Q: What does scalar-relativistic PBE0 give for a free pair of neutral yttrium and lanthanum atoms (lowest-energy state found, zero impact parameter, as a function of c.m. collision energy) (remark: not checked against measurements)?
A: The apsis of the collision at 1000 eV is 0.704 Å and the apsis of the collision at 3000 eV is 0.504 Å.

Q: What does scalar-relativistic CCSD(T) give for a free pair of neutral calcium and tantalum atoms (lowest-energy state found, zero impact parameter, as a function of c.m. collision energy) (remark: not checked against measurements; lacks spin-orbit coupling, which matters here)?
A: The apsis of the collision at 3 eV is 1.956 Å, the apsis of the collision at 10 eV is 1.642 Å, the apsis of the collision at 30 eV is 1.374 Å and the apsis of the collision at 100 eV is 1.081 Å.

Task: estimate the scalar-relativistic CCSD(T) result for a free pair of neutral bromine and tantalum atoms (lowest-energy state found, zero impact parameter, as a function of c.m. collision energy) (remark: not checked against measurements; lacks spin-orbit coupling, which matters here; less sure, as one determinant describes the pair poorly).
Answer: apsis of the collision at 1 eV 1.860 Å, apsis of the collision at 3 eV 1.792 Å and apsis of the collision at 10 eV 1.643 Å

Task: estimate the scalar-relativistic r2SCAN result for a free pair of neutral chromium and gallium atoms (lowest-energy state found, zero impact parameter, as a function of c.m. collision energy) (remark: not checked against measurements).
Answer: apsis of the collision at 1 eV 1.909 Å, apsis of the collision at 3 eV 1.756 Å, apsis of the collision at 10 eV 1.513 Å, apsis of the collision at 30 eV 1.259 Å, apsis of the collision at 100 eV 0.989 Å and apsis of the collision at 300 eV 0.749 Å

Q: What does scalar-relativistic PBE0 give for a free pair of neutral helium and sodium atoms (lowest-energy state found, zero impact parameter, as a function of c.m. collision energy) (remark: not checked against measurements)?
A: The apsis of the collision at 1000 eV is 0.1461 Å and the apsis of the collision at 3000 eV is 0.0699 Å.

Q: What does scalar-relativistic CCSD(T) give for a free pair of neutral lithium and scandium atoms (lowest-energy state found, zero impact parameter, as a function of c.m. collision energy) (remark: not checked against measurements)?
A: The apsis of the collision at 1000 eV is 0.2514 Å and the apsis of the collision at 3000 eV is 0.1353 Å.

Q: What does scalar-relativistic CCSD(T) give for a free pair of neutral boron and yttrium atoms (lowest-energy state found, zero impact parameter, as a function of c.m. collision energy) (remark: not checked against measurements)?
A: The apsis of the collision at 1000 eV is 0.3743 Å and the apsis of the collision at 3000 eV is 0.2274 Å.

Task: estimate the scalar-relativistic r2SCAN result for an isolated pair of neutral Sc and W atoms (lowest electronic state found, head-on collision, by centre-of-mass energy) (remark: not checked against measurements).
Answer: apsis of the collision at 300 eV 0.839 Å, apsis of the collision at 1000 eV 0.617 Å and apsis of the collision at 3000 eV 0.4401 Å

Q: What does scalar-relativistic PBE0 give for a free pair of neutral palladium and tungsten atoms (lowest-energy state found, zero impact parameter, as a function of c.m. collision energy) (remark: not checked against measurements)?
A: The apsis of the collision at 300 eV is 0.953 Å, the apsis of the collision at 1000 eV is 0.725 Å and the apsis of the collision at 3000 eV is 0.534 Å.

Q: What does scalar-relativistic r2SCAN give for a free pair of neutral sulfur and lanthanum atoms (lowest-energy state found, zero impact parameter, as a function of c.m. collision energy) (remark: not checked against measurements)?
A: The apsis of the collision at 300 eV is 0.837 Å, the apsis of the collision at 1000 eV is 0.581 Å and the apsis of the collision at 3000 eV is 0.3944 Å.

Q: What does scalar-relativistic Hartree-Fock give for an isolated pair of neutral B and Kr atoms (lowest electronic state found, head-on collision, by centre-of-mass energy) (remark: not checked against measurements)?
A: The apsis of the collision at 1 eV is 2.268 Å, the apsis of the collision at 3 eV is 1.801 Å, the apsis of the collision at 10 eV is 1.386 Å, the apsis of the collision at 30 eV is 1.108 Å, the apsis of the collision at 100 eV is 0.817 Å and the apsis of the collision at 300 eV is 0.566 Å.

Task: estimate the scalar-relativistic PBE0 result for a free pair of neutral titanium and chromium atoms (lowest-energy state found, zero impact parameter, as a function of c.m. collision energy) (remark: not checked against measurements).
Answer: apsis of the collision at 1000 eV 0.4997 Å and apsis of the collision at 3000 eV 0.3342 Å